First-principles data

Task: estimate the PBEsol result for ScInN2 in P4/mmm, no. 123 ((001)-plane biaxial strain: -1%) (remark: doubtful).
Answer: average high-frequency dielectric constant 10.62, lattice thermal conductivity at 300 K, averaged over x, y and z 17.20 W m⁻¹ K⁻¹, κ_lat ⊥ c at 300 K 19.11 W m⁻¹ K⁻¹, lattice thermal conductivity κL along c at 300 K 13.38 W m⁻¹ K⁻¹, average lattice thermal conductivity of the isotopically pure crystal at 300 K 17.22 W m⁻¹ K⁻¹ and n_avg (long-wavelength limit, mean over directions) 3.259

Task: estimate the SevenNet-l3i5 (machine-learned potential) result for FeSi-type PtAl.
Answer: atomic volume 15 Å^3/atom

Q: What does B3LYP give for zinc-blende ZnSe in F-43m?
A: The calculated lowest direct band-gap energy E_dir is 2.630 eV.
Experimentally, ZnSe (F-43m) has a band gap of 2.7 eV (zincblende, 298 K).

Q: What does PBEsol give for ZrTaN2 in P-6m2?
A: The density of electronic states g(E) within roughly 0.2 eV on either side of the Fermi level is 0.361 states/eV per atom, the mean Fermi velocity ⟨vF⟩ is 4.617 10⁵ m/s, the VRH shear modulus G is 174.3 GPa, the Hill-averaged Young's modulus is 440.2 GPa, the C11 is 563.2 GPa and the C12 is 187.5 GPa.

Task: estimate the PBEsol result for HfPdPb in F-43m, no. 216.
Answer: atomic volume 21 Å^3/atom

Task: estimate the HSE06 result for CdZnTe2 in P-4m2, no. 115.
Answer: calculated lowest direct band-gap energy E_dir 1.774 eV

Q: What does GFN1-xTB (tight binding) give for germanium (Ge)?
A: The calculated Eg is 0.0 eV.

Q: What does optB88-vdW give for LaRu2Si2 in Fmmm, no. 69?
A: The density of electronic states g(E) within roughly 0.4 eV on either side of the Fermi level is 0.472 states/eV per atom.

Q: What does MACE-MPA-0 (machine-learned potential) give for PdRh in P4/mmm, no. 123?
A: The ΔH_mix from the Fm-3m end members Pd and Rh is 105.2 meV atom⁻¹.

Q: What does PBE give for W2NbCN2 in P3m1, no. 156?
A: The atomic volume is 11 Å^3/atom.

Task: estimate the HSE06@PBE result for rock-salt rubidium chloride.
Answer: calculated Eg 6.3 eV
In experiments on RbCl (Fm-3m), the band gap is 8.3 eV.

Task: estimate the revTPSS result for tetragonal rutile stannic oxide ((001)-plane biaxial strain: -1%).
Answer: strain energy 3.040 meV atom⁻¹ and mean in-plane stress (negative in compression) -2.963 GPa

Task: estimate the r2SCAN result for vanadium diboride (VB2) in P6/mmm, no. 191 (fixed TaB2 cell).
Answer: intrinsic resistivity at 300 K 28 micro-ohm cm
As measured, unstrained VB2 (AlB2 type, P6/mmm) has a resistivity of 23 μΩ cm.

Task: estimate the PET-OMat-S (machine-learned potential) result for HfNb2CN2 in P-3m1.
Answer: minimum optical phonon frequency ω_min at the Γ point (imaginary modes negative) 84.61 cm⁻¹

Task: estimate the PBEsol result for Ti2HfC3 in I4/mmm.
Answer: C33 551.0 GPa, C44 165.3 GPa, polycrystalline Poisson's ratio ν (Hill average) 0.210, isotropic aggregate VP 7.932 km s⁻¹, speed of sound (shear waves, polycrystal) 4.804 km s⁻¹ and Debye temperature from elastic wave velocities 715.9 K

Task: estimate the PET-MAD-S 1.6 (machine-learned potential) result for PbZnSe2 in P-4m2, no. 115 (fixed CdZnSe2 cell) (remark: without LO-TO splitting).
Answer: highest optical phonon frequency at Γ 255 cm⁻¹